DFT results

AgInAl4Te8 (C2) | r²SCAN+rVV10 and r²SCAN (remark: signs depend on the cell's orientation) | piezoelectric stress constant (e14) -0.02 C/m2 | piezoelectric stress constant (e16) 0.10 C/m2 | piezoelectric stress constant (e21) 0.11 C/m2 | piezoelectric stress constant (e22) -0.03 C/m2 | piezoelectric stress constant (e23) -0.10 C/m2 | piezoelectric stress constant (e25) -0.02 C/m2
ordered Ga₀.₂₅Al₀.₇₅N (P4̄3m) | r2SCAN (remark: signs depend on the cell's orientation) | piezoelectric stress constant (e14) 0.46 C/m2
MnSr₂As₂ (Cmc2₁) | r²SCAN+rVV10 and HSE06 (remark: signs depend on the cell's orientation) | piezoelectric stress constant (e15) -0.07 C/m2 | piezoelectric stress constant (e24) -0.38 C/m2 | piezoelectric stress constant (e31) 0.06 C/m2 | piezoelectric stress constant (e32) -0.44 C/m2 | piezoelectric stress constant (e33) 0.54 C/m2
GaLaSe₂ (Cm) | r²SCAN+rVV10 and r²SCAN (remark: signs depend on the cell's orientation) | piezoelectric stress constant (e31) -0.18 C/m2 | piezoelectric stress constant (e32) -0.16 C/m2 | piezoelectric stress constant (e33) 0.39 C/m2 | piezoelectric stress constant (e35) -0.01 C/m2
CrLiRbO₄ (P6₃) | r2SCAN (remark: signs depend on the cell's orientation) | piezoelectric stress constant (e14) -0.02 C/m2 | piezoelectric stress constant (e15) 0.09 C/m2 | piezoelectric stress constant (e31) 0.17 C/m2 | piezoelectric stress constant (e33) -0.23 C/m2
monoclinic Cu₂SiS₃ | r2SCAN (remark: signs depend on the cell's orientation) | piezoelectric stress constant (e31) 0.07 C/m2 | piezoelectric stress constant (e32) 0.02 C/m2 | piezoelectric stress constant (e33) 0.13 C/m2 | piezoelectric stress constant (e35) -0.02 C/m2
Be2Sn2As3P (C2) | r2SCAN (remark: signs depend on the cell's orientation) | piezoelectric stress constant (e34) 0.05 C/m2 | piezoelectric stress constant (e36) 0.05 C/m2
Ca₂VO₇As (Cm) | r2SCAN (remark: signs depend on the cell's orientation) | piezoelectric stress constant (e31) 0.15 C/m2 | piezoelectric stress constant (e32) -0.05 C/m2 | piezoelectric stress constant (e33) 0.11 C/m2 | piezoelectric stress constant (e35) -0.05 C/m2
Na2MgGeO4 (Pc) | r2SCAN (remark: signs depend on the cell's orientation) | piezoelectric stress constant (e11) -0.91 C/m2 | piezoelectric stress constant (e12) 0.35 C/m2 | piezoelectric stress constant (e13) 0.49 C/m2 | piezoelectric stress constant (e15) 0.07 C/m2 | piezoelectric stress constant (e24) -0.04 C/m2 | piezoelectric stress constant (e26) 0.31 C/m2
CdS (P63mc) | r²SCAN+rVV10 and r²SCAN (remark: signs depend on the cell's orientation) | piezoelectric stress constant (e15) -0.21 C/m2 | piezoelectric stress constant (e31) -0.23 C/m2 | piezoelectric stress constant (e33) 0.45 C/m2
CdAg₂SiSe₂S₂ (C2) | r2SCAN (remark: signs depend on the cell's orientation) | piezoelectric stress constant (e14) -0.16 C/m2 | piezoelectric stress constant (e16) 0.21 C/m2 | piezoelectric stress constant (e21) 0.19 C/m2 | piezoelectric stress constant (e22) -0.02 C/m2 | piezoelectric stress constant (e23) -0.24 C/m2 | piezoelectric stress constant (e25) -0.17 C/m2
ordered Mg₀.₅Cd₀.₅Te₀.₅Se₀.₅ (Cc) | r²SCAN+rVV10 and r²SCAN (remark: signs depend on the cell's orientation) | piezoelectric stress constant (e31) 0.16 C/m2 | piezoelectric stress constant (e32) -0.16 C/m2 | piezoelectric stress constant (e33) 0.00 C/m2 | piezoelectric stress constant (e35) 0.01 C/m2
BiGaNi₂Zr₂ (I4̄2d) | r2SCAN (remark: signs depend on the cell's orientation) | piezoelectric stress constant (e14) -0.09 C/m2 | piezoelectric stress constant (e36) -0.03 C/m2
ordered W₀.₇₅Mo₀.₂₅Te₀.₅Se₁.₅ (P6̄m2) | r²SCAN+rVV10 and r²SCAN (remark: signs depend on the cell's orientation) | piezoelectric stress constant (e22) -0.09 C/m2
CaB₂N₂H₁₀ (C2) | r²SCAN+rVV10 and r²SCAN (remark: signs depend on the cell's orientation) | piezoelectric stress constant (e34) 0.08 C/m2 | piezoelectric stress constant (e36) 0.13 C/m2
Cu2ZnSiTe2S2 (Fmm2) | r2SCAN (remark: signs depend on the cell's orientation) | piezoelectric stress constant (e15) 0.07 C/m2 | piezoelectric stress constant (e24) 0.01 C/m2 | piezoelectric stress constant (e31) 0.13 C/m2 | piezoelectric stress constant (e32) 0.04 C/m2 | piezoelectric stress constant (e33) 0.19 C/m2